First-principles data

r2SCAN+rVV10 with HSE06 band edges predicts that the Nb(100) [Im-3m]/CdCl2(0001) [R-3m] contact, lattice match 2 (remark: this method failed a lab check: a barrier's change between two metals on one substrate) has an n-type SBH of 0.761 eV and a p-type SBH of 4.10 eV.